First-principles data

DD-PBE0 on HSE06 geometries gives the Cd_Ga-Va_N associate in wurtzite GaN (No. 186) (charge +1, spin 1/2, about Cs symmetry, nucleus: N with 4 Ga at 1.90 to 1.97 Å, 3.65 Å from the atom with the most spin, mean of 2 alike) (remark: this charge is never the stable one) a ¹⁴N Fermi contact hyperfine constant of 4.22 MHz, a ¹⁴N anisotropic hyperfine constant b (A∥ = a + 2b) of 1.61 MHz, an e²Qq/h (¹⁴N) of 0.69 MHz and a net unpaired spin inside the atomic Voronoi polyhedron of 0.030 electrons. TASK predicts that an O vacancy in the near-interface region of amorphous Al2O3 on a single WSe2 layer (2.5 Å from interface 2 in a-Al2O3, coordinated by 3 Al) (remark: one site in one model; one charge is only metastable; the same calculation in HSE06 missed its lab check) has a (+1/0) charge transition level above the VBM of monolayer WSe2 of -0.04 eV. rev-vdW-DF2 predicts that the elementary step CO2* → CO* + O* on O-covered Ir(211) with 9.1 preadsorbed O atoms per nm² (supercell area of 1.09 nm²) (remark: this method missed its lab check on clean surfaces' barriers; the layer has a lower arrangement that the search missed; the layer rearranges into a higher form than its reference, and a lower one may exist; the search may have missed a lower arrangement of the layer; it binds differently on the clean surface) has a ΔEa,app (covered − clean), with gas-phase reference states of 1.21 eV. DFT-r2SCAN gives hydrogen interstitial (H_i) in amorphous In-Ti oxide with In:Ti = 5:1 (sample #1 (155 atoms), Fermi level at the CBM, relative to ½H2) (remark: a learned potential made the glass; not checked against measurements) an E_form (q = +1, most stable site) of -1.37 eV and an energy of formation at the most favourable site (charge -1, only the hydride included at -1) of 0.63 eV. DFT-HSE06 gives Cd on Ga's site in β-Ga2O3 (C2/m) (on the Ga site with 6 O neighbours at a mean 2.00 Å, net spin 1 μB at charge 0 and 0 μB at charge -1) (remark: such energies were too low in their lab check) a vertical luminescence energy for conduction-band electron capture, initial defect charge 0 of 2.49 eV and an E_abs for electron photoemission to the conduction band from q = -1 (vertical) of 3.94 eV. DFT-HSE06 gives interstitial H near the interface of GeO2 on Ge(001) (0.3 Å into the amorphous GeO2 from interface 2, bonded to 1 O at charge +1, bonded to 1 Ge at charge -1) (remark: one site in one model; a metastable level; its rebonding leaves an atom further out short of a bond; this method missed its lab check) an unrelaxed charge transition level (0 → -1, initial-state geometry) with respect to the valence band top of Ge of 0.73 eV, an ionic relaxation energy in charge state -1 after a vertical transition from charge state 0 of 0.37 eV and a 1D configuration coordinate offset ΔQ, charge states 0/-1 of 6.3 amu^½ Å. DFT-r2SCAN predicts that an O atom (bonded to 1 In, 1 Ga and 2 Zn; 3.69 Å from the defect) at interstitial H (charge -1; as H on metal; nearest metals Ga at 1.7 Å, Ga at 1.8 Å, Ga at 2.7 Å, Ga at 2.9 Å and Zn at 3.2 Å) in amorphous mixed oxide of indium, gallium and zinc in the atomic proportions 1:4:1 (remark: not checked against measurements; a learned potential made the glass; usually not the lowest form at this charge; without the cell's charged background, about 0.2 eV higher per unit of positive charge; with the core hole its sign may differ) has an initial-state contribution to the O 1s binding energy shift from the average over O atoms in the defect-free film of -0.33 eV and an initial-state contribution to the O 1s binding energy shift, referenced to the same atom with no defect present of -0.29 eV. DFT-r2SCAN predicts that Mo at the coincidence interface of Rh(111) with N-terminated WC-type TaN(0001) (one solute atom per 1.00 nm², matched at 16:13 surface cells, rotated by 13.9°, TaN strained by 1.5% and 1.5%) (remark: not checked against measurements; an idealized interface, with no sites tried inside the TaN; the host has moments that may be an artifact; the fracture surfaces are metastable) has a free-surface segregation energy in rhodium, solute on the Rh fracture surface, referenced to a bulk substitutional site (negative if bound) of -0.29 eV.